DFT results

PBE0-D3(BJ)/SMD//B3LYP-D4 predicts that the aqueous cleavage of the Si-O bond of Si(OH)2-O in the ring Si(OH)2O(SiH2O)4 (a cluster model of SiO2) by H2PO4⁻ (3 further explicit waters, etchant at 1 mol/L, associative path) (remark: this method missed its lab check) has a Gibbs energy of the reactant complex relative to the separated reactants (25 °C) of 0.5 kJ/mol, a Gibbs energy of the first transition state relative to the separated reactants (Si-O forms, 25 °C) of 34.2 kJ/mol, a Gibbs energy of the intermediate relative to the separated reactants (adduct, 25 °C) of 28.3 kJ/mol, a Gibbs energy of the second transition state relative to the separated reactants (Si-O breaks and H transfer, 25 °C) of 49.8 kJ/mol and a Gibbs energy of the product complex relative to the separated reactants (25 °C) of -3.4 kJ/mol.

ωB97M-V/SMD//B3LYP-D4 gives H3O⁺-mediated hydrolysis of the Ge-H bond of the GeH(SiH3)2-H cluster (model for SiGe) in water (3 further explicit waters, etchant at 1 mol/L, direct path with no adduct) (remark: this method missed its lab check) a Gibbs energy of the reactant complex relative to the separated reactants (25 °C) of 35.0 kJ/mol, a Gibbs energy of the transition state relative to the separated reactants (Ge-O forms, Ge-H breaks and 2 H transfers, 25 °C) of 148.3 kJ/mol and a Gibbs energy of the product complex relative to the separated reactants (25 °C) of 34.6 kJ/mol.

ωB97M-V/C-PCM//B3LYP-D4 predicts that the aqueous cleavage of the Si-O bond of Si(OSiH3)(OH)F-OSiH3 (a cluster model of SiO2) by HF with HCl (3 further explicit waters, etchant at 1 mol/L, its parts already together, associative path) (remark: this method missed its lab check) has a Gibbs energy of the reactant complex relative to the separated reactants (25 °C) of 25.4 kJ/mol, a Gibbs energy of the first transition state relative to the separated reactants (Si-F forms and H transfer, 25 °C) of 59.0 kJ/mol, a Gibbs energy of the first intermediate relative to the separated reactants (adduct, 25 °C) of 53.2 kJ/mol, a Gibbs energy of the second intermediate relative to the separated reactants (adduct, 25 °C) of 36.1 kJ/mol, a Gibbs energy of the third transition state relative to the separated reactants (Si-O breaks, 25 °C) of 38.3 kJ/mol and a Gibbs energy of the product complex relative to the separated reactants (25 °C) of 12.2 kJ/mol.

ωB97M-V/SMD//B3LYP-D4 gives the aqueous-phase oxidation of Ga(OH)2(H2O)-PH2 (a model cluster for GaP) with H2O2 at the Ga-P bond (4 further explicit waters, etchant at 1 mol/L, multistep oxidation) (remark: this method missed its lab check; includes the metal's uptake of water; the metal may hold too few waters) a Gibbs energy of the reactant complex relative to the separated reactants (25 °C) of -6.1 kJ/mol, a Gibbs energy of the first transition state relative to the separated reactants (Ga-O forms and 2 H transfers, 25 °C) of 35.4 kJ/mol, a Gibbs energy of the first intermediate relative to the separated reactants (with the bond whole and a new group other than water on the metal, 25 °C) of -1.4 kJ/mol, a Gibbs energy of the second transition state relative to the separated reactants (2 H transfers, 25 °C) of 69.3 kJ/mol, a Gibbs energy of the second intermediate relative to the separated reactants (with the bond whole and a new group other than water on the metal, 25 °C) of 12.7 kJ/mol and a Gibbs energy of the product complex relative to the separated reactants (25 °C) of -350.8 kJ/mol.

PBE0-D3(BJ)/SMD//B3LYP-D4 gives the aqueous cleavage of the Si-Si bond of SiH(OH)-Si on an edge of a ten-atom cage cut from silicon and capped with H, as on a (100) face (a cluster model of silicon) by HF2⁻ with NH4⁺ (3 further explicit waters, etchant at 1 mol/L, its parts already together, associative path) (remark: this method missed its lab check) a Gibbs energy of the reactant complex relative to the separated reactants (25 °C) of 14.9 kJ/mol, a Gibbs energy of the first transition state relative to the separated reactants (Si-F forms and 2 H transfers, 25 °C) of 56.5 kJ/mol, a Gibbs energy of the first intermediate relative to the separated reactants (adduct, 25 °C) of 39.3 kJ/mol, a Gibbs energy of the second transition state relative to the separated reactants (Si-Si breaks, 25 °C) of 66.6 kJ/mol, a Gibbs energy of the second intermediate relative to the separated reactants (with the bond broken and a new group on the center, 25 °C) of 51.5 kJ/mol and a Gibbs energy of the third transition state relative to the separated reactants (2 H transfers, 25 °C) of 52.8 kJ/mol.

r²SCAN-D4/SMD//B3LYP-D4 predicts that the aqueous cleavage of the Si-C bond of Si(OH)2-CH2 in the ring Si(OH)2CH2(SiH2CH2) (a cluster model of SiC or SiCO) by water (3 further explicit waters, in pure water, direct path with no adduct) (remark: this method missed its lab check) has a Gibbs energy of the reactant complex relative to the separated reactants (25 °C) of 9.2 kJ/mol, a Gibbs energy of the transition state relative to the separated reactants (Si-O forms, Si-C breaks and 4 H transfers, 25 °C) of 111.6 kJ/mol and a Gibbs energy of the product complex relative to the separated reactants (25 °C) of -151.4 kJ/mol.

ωB97M-V/C-PCM//B3LYP-D4 predicts that the aqueous oxidation of the Si-Ge bond of SiH2-Ge on an edge of a ten-atom cage cut from silicon and capped with H, as on a (100) face, with Si elsewhere (a cluster model of SiGe) by H2O2 (3 further explicit waters, etchant at 1 mol/L, multistep oxidation) (remark: this method missed its lab check) has a Gibbs energy of the reactant complex relative to the separated reactants (25 °C) of 38.4 kJ/mol, a Gibbs energy of the intermediate relative to the separated reactants (adduct, 25 °C) of 109.3 kJ/mol, a Gibbs energy of the second transition state relative to the separated reactants (Ge-O forms, Si-Ge breaks, O-O breaks and 2 H transfers, 25 °C) of 126.3 kJ/mol and a Gibbs energy of the product complex relative to the separated reactants (25 °C) of -368.9 kJ/mol.

PBE0-D3(BJ)/SMD//B3LYP-D4 predicts that the attack of HF2⁻, accompanied by NH4⁺, that cleaves the Si–Ge bond of Si(OH)3-GeH3 (a molecular model of SiGe) in water (3 further explicit waters, etchant at 1 mol/L, its parts already together, associative path) (remark: this method missed its lab check) has a Gibbs energy of the reactant complex relative to the separated reactants (25 °C) of 5.2 kJ/mol, a Gibbs energy of the first transition state relative to the separated reactants (Si-F forms, 25 °C) of 44.8 kJ/mol, a Gibbs energy of the first intermediate relative to the separated reactants (adduct, 25 °C) of 32.8 kJ/mol, a Gibbs energy of the second transition state relative to the separated reactants (Si-Ge breaks, 25 °C) of 42.0 kJ/mol, a Gibbs energy of the second intermediate relative to the separated reactants (with the bond broken and a new group on the center, 25 °C) of 18.4 kJ/mol and a Gibbs energy of the third transition state relative to the separated reactants (2 H transfers, 25 °C) of 25.8 kJ/mol.

LC-ωPBE-D3(BJ)/SMD//B3LYP-D4 gives H2SO5-mediated Si–Si oxidation in water at the SiH(OH)-Si edge unit of a Si(100) cluster model (ten-atom Si cage, dangling bonds saturated with hydrogen) (3 further explicit waters, etchant at 1 mol/L, its parts already together, multistep oxidation) (remark: this method missed its lab check) a Gibbs energy of the reactant complex relative to the separated reactants (25 °C) of 16.1 kJ/mol, a Gibbs energy of the first transition state relative to the separated reactants (Si-O forms and 2 H transfers, 25 °C) of 103.5 kJ/mol, a Gibbs energy of the intermediate relative to the separated reactants (adduct, 25 °C) of 95.9 kJ/mol, a Gibbs energy of the second transition state relative to the separated reactants (Si-O forms, Si-Si breaks, O-O breaks and H transfer, 25 °C) of 116.2 kJ/mol and a Gibbs energy of the product complex relative to the separated reactants (25 °C) of -478.9 kJ/mol.

r²SCAN-D4/SMD//B3LYP-D4 gives the Ge(OH)F2-OSiH3 + H3O⁺ acid hydrolysis reaction (aqueous, Ge-O cleavage, SiGe oxide cluster model) (3 further explicit waters, etchant at 1 mol/L, associative path) (remark: this method missed its lab check; probably too high, as the hydronium must stay beside the bond) a Gibbs energy of the reactant complex relative to the separated reactants (25 °C) of 28.5 kJ/mol, a Gibbs energy of the first transition state relative to the separated reactants (Ge-O forms, 25 °C) of 45.7 kJ/mol, a Gibbs energy of the first intermediate relative to the separated reactants (adduct, 25 °C) of 12.5 kJ/mol, a Gibbs energy of the second transition state relative to the separated reactants (2 H transfers, 25 °C) of 24.8 kJ/mol, a Gibbs energy of the second intermediate relative to the separated reactants (adduct, 25 °C) of 16.6 kJ/mol and a Gibbs energy of the third transition state relative to the separated reactants (H transfer, 25 °C) of 21.3 kJ/mol.

ωB97M-V/SMD//B3LYP-D4 gives neutral Si–N hydrolysis of Si(OH)3-NHSiH3 (Si3N4 cluster model) in water (4 further explicit waters, in pure water, associative path) (remark: this method missed its lab check) a Gibbs energy of the reactant complex relative to the separated reactants (25 °C) of 14.0 kJ/mol, a Gibbs energy of the first transition state relative to the separated reactants (Si-O forms, 25 °C) of 77.6 kJ/mol, a Gibbs energy of the first intermediate relative to the separated reactants (adduct, 25 °C) of 76.0 kJ/mol, a Gibbs energy of the second intermediate relative to the separated reactants (adduct, 25 °C) of 87.9 kJ/mol, a Gibbs energy of the third intermediate relative to the separated reactants (adduct, 25 °C) of 26.9 kJ/mol and a Gibbs energy of the fourth transition state relative to the separated reactants (Si-N breaks, 25 °C) of 28.6 kJ/mol.

LC-ωPBE-D3(BJ)/SMD//B3LYP-D4 predicts that the Si-Si bond oxidation of SiH3-SiH3 (silicon cluster model) by H2O2 in aqueous solution (2 further explicit waters, etchant at 1 mol/L, multistep oxidation) (remark: this method missed its lab check) has a Gibbs energy of the reactant complex relative to the separated reactants (25 °C) of 28.9 kJ/mol, a Gibbs energy of the first transition state relative to the separated reactants (Si-O forms, 25 °C) of 123.2 kJ/mol, a Gibbs energy of the intermediate relative to the separated reactants (with the bond whole, 25 °C) of 117.5 kJ/mol, a Gibbs energy of the second transition state relative to the separated reactants (Si-O forms, Si-Si breaks and O-O breaks, 25 °C) of 132.2 kJ/mol and a Gibbs energy of the product complex relative to the separated reactants (25 °C) of -468.8 kJ/mol.

ωB97M-V/SMD//B3LYP-D4 predicts that the Si-O bond-breaking step in wet etching of Hf silicate by aqueous H3PO4 (cluster model Si(OH)3-OHf(OH)3) (3 further explicit waters, etchant at 1 mol/L, associative path) (remark: this method missed its lab check; includes the metal's uptake of water; the metal may hold too few waters; forms with a further bridge, which can be much lower, were left out) has a Gibbs energy of the reactant complex relative to the separated reactants (25 °C) of -76.6 kJ/mol, a Gibbs energy of the first transition state relative to the separated reactants (Si-O forms and H transfer, 25 °C) of -17.3 kJ/mol, a Gibbs energy of the first intermediate relative to the separated reactants (adduct, 25 °C) of -24.7 kJ/mol, a Gibbs energy of the second transition state relative to the separated reactants (H transfer, 25 °C) of -3.8 kJ/mol, a Gibbs energy of the second intermediate relative to the separated reactants (adduct, 25 °C) of -6.7 kJ/mol and a Gibbs energy of the third intermediate relative to the separated reactants (adduct, 25 °C) of -14.0 kJ/mol.

ωB97M-V/C-PCM//B3LYP-D4 predicts that hydrolytic cleavage of the silicon–nitrogen bond of the SiCN model compound SiF3-N(CH3)SiH3 by H2O in an aqueous medium (3 further explicit waters, in pure water, associative path) (remark: this method missed its lab check) has a Gibbs energy of the reactant complex relative to the separated reactants (25 °C) of 27.7 kJ/mol, a Gibbs energy of the first transition state relative to the separated reactants (Si-O forms, 25 °C) of 42.4 kJ/mol, a Gibbs energy of the first intermediate relative to the separated reactants (adduct, 25 °C) of 19.9 kJ/mol, a Gibbs energy of the second transition state relative to the separated reactants (H transfer, 25 °C) of 60.4 kJ/mol, a Gibbs energy of the second intermediate relative to the separated reactants (adduct, 25 °C) of -19.7 kJ/mol and a Gibbs energy of the product complex relative to the separated reactants (25 °C) of -62.2 kJ/mol.

LC-ωPBE-D3(BJ)/SMD//B3LYP-D4 predicts that the aqueous cleavage of the Si-H bond of Si(SiH3)3-H (a cluster model of silicon) by F⁻ (6 further explicit waters, etchant at 1 mol/L, associative path) (remark: this method missed its lab check) has a Gibbs energy of the reactant complex relative to the separated reactants (25 °C) of 26.5 kJ/mol, a Gibbs energy of the first transition state relative to the separated reactants (Si-F forms, 25 °C) of 63.3 kJ/mol, a Gibbs energy of the intermediate relative to the separated reactants (adduct, 25 °C) of 62.2 kJ/mol, a Gibbs energy of the second transition state relative to the separated reactants (Si-H breaks and H transfer, 25 °C) of 119.9 kJ/mol and a Gibbs energy of the product complex relative to the separated reactants (25 °C) of 4.8 kJ/mol.

LC-ωPBE-D3(BJ)/SMD//B3LYP-D4 predicts that the aqueous cleavage of the Ge-O bond of Ge(GeH3)3-OH (a cluster model of germanium) by acid hydrolysis with H3O⁺ (3 further explicit waters, etchant at 1 mol/L, associative path) (remark: this method missed its lab check) has a Gibbs energy of the reactant complex relative to the separated reactants (25 °C) of 15.7 kJ/mol, a Gibbs energy of the first transition state relative to the separated reactants (Ge-O forms and H transfer, 25 °C) of 28.9 kJ/mol, a Gibbs energy of the intermediate relative to the separated reactants (adduct, 25 °C) of 15.4 kJ/mol and a Gibbs energy of the product complex relative to the separated reactants (25 °C) of 13.6 kJ/mol.